According to r2SCAN+D3(BJ), YZnAsS (space group R-3m) has a harmonic mean of the directional hole effective masses of 0.417 m0.
According to DFT (PBEsol), AgInGeTe2S2 (space group C2) (remark: doubtful) has an average ε∞ of 9.918 and a mean long-wavelength refractive index of 3.149.
According to DFT-LDA, CSi2 (space group P2/m) has a D(E) averaged from about 0.4 eV below to about 0.4 eV above EF of 0.171 states/eV per atom.
According to DFT (PBEsol), CaLaIrCu (space group P3m1) has a lowest optical-branch frequency at the BZ center (negative for an imaginary mode) of 72.45 1/cm, a ρph(300 K) in the ab plane of 64.31 uOhm cm, a phonon contribution to the c-axis resistivity at 300 K of 13.10 uOhm cm, an electron-phonon coupling parameter of 0.359 and a conduction-electron mean free path at 300 K of 6.417 nm.